| formula | space group | method | result |
|---|---|---|---|
| tetragonal Pt5InGa | P4/mmm | PET-MAD-S 1.6 (machine-learned potential) | Voigt–Reuss–Hill shear modulus 61.68 GPa; modulus of elasticity (Hill average) 165.8 GPa; C11 245.0 GPa; C12 141.1 GPa; C13 150.1 GPa; C33 223.2 GPa |
| trigonal Ga4In2PSb5 | P3m1 | SG4 | Voigt–Reuss–Hill shear modulus 24.82 GPa; modulus of elasticity (Hill average) 63.92 GPa; C11 84.53 GPa; C12 33.96 GPa; C13 28.72 GPa; C33 99.99 GPa |
| tetragonal CsKLi2Se2 | P4mm | MACE-MPA-0 (machine-learned potential) | Voigt–Reuss–Hill shear modulus 10.14 GPa; modulus of elasticity (Hill average) 24.91 GPa; C11 41.55 GPa; C12 6.70 GPa; C13 9.62 GPa; C33 15.54 GPa |
| cubic SrGeF6 | Fm-3m | DFT-PBEsol | Voigt–Reuss–Hill shear modulus 20.69 GPa; modulus of elasticity (Hill average) 55.01 GPa; C11 140.4 GPa; C12 10.61 GPa; C44 7.16 GPa |
| orthorhombic CrIn2SbO8 | Cmmm | SevenNet-0 (machine-learned potential) | Voigt–Reuss–Hill shear modulus 54.28 GPa; modulus of elasticity (Hill average) 144.8 GPa; ν (Hill average) 0.333; polycrystalline longitudinal elastic wave velocity vl 6.027 km/s; transverse elastic wave velocity in the polycrystal 3.013 km/s; Debye characteristic temperature from elastic data 436.0 K |
| rhombohedral InGa2Al2Sb5 | R3m | PET-OMat-S (machine-learned potential) | Voigt–Reuss–Hill shear modulus 24.65 GPa; modulus of elasticity (Hill average) 61.99 GPa; C11 78.44 GPa; C12 25.94 GPa; C13 21.40 GPa; C33 88.51 GPa |
| rhombohedral BaPdZnIn | R3m | PET-OMAD-S (machine-learned potential) | Voigt–Reuss–Hill shear modulus 14.69 GPa; modulus of elasticity (Hill average) 39.89 GPa; C11 82.81 GPa; C12 48.91 GPa; C13 28.39 GPa; C33 58.88 GPa |
| monoclinic CsSrSb2As2 | Pm | MACE-MPA-0 (machine-learned potential) | Voigt–Reuss–Hill shear modulus 11.57 GPa; modulus of elasticity (Hill average) 30.25 GPa; ν (Hill average) 0.307; polycrystalline longitudinal elastic wave velocity vl 2.883 km/s; transverse elastic wave velocity in the polycrystal 1.522 km/s; Debye characteristic temperature from elastic data 156.4 K |
| monoclinic WP4 | C2/m | PET-OMat-S (machine-learned potential) | Voigt–Reuss–Hill shear modulus 90.92 GPa; modulus of elasticity (Hill average) 222.7 GPa; ν (Hill average) 0.225; polycrystalline longitudinal elastic wave velocity vl 6.427 km/s; transverse elastic wave velocity in the polycrystal 3.829 km/s; Debye characteristic temperature from elastic data 495.9 K |
| SrLaAu2Ga2 | P-3m1 | MACE-MPA-0 (machine-learned potential) | Voigt–Reuss–Hill shear modulus 25.30 GPa; modulus of elasticity (Hill average) 64.73 GPa; C11 106.0 GPa; C12 41.81 GPa; C13 33.81 GPa; C33 48.51 GPa |
| monoclinic In3Y2SbTe6 | Cm | PET-OMAD-S (machine-learned potential) | Voigt–Reuss–Hill shear modulus 16.78 GPa; modulus of elasticity (Hill average) 41.90 GPa; largest normal-mode wavenumber at the simulation cell's Brillouin-zone center 168.2 cm^-1; excess enthalpy over a mechanical mixture of R3m InYTe2 and R3m InSbTe2 13.63 meV atom⁻¹; ν (Hill average) 0.249; polycrystalline longitudinal elastic wave velocity vl 2.892 km/s |
| trigonal PtSi4C4Sn | P3m1 | PET-OMat-S (machine-learned potential) | Voigt–Reuss–Hill shear modulus 65.06 GPa; modulus of elasticity (Hill average) 171.7 GPa; C11 277.7 GPa; C12 86.53 GPa; C13 76.12 GPa; C33 410.4 GPa |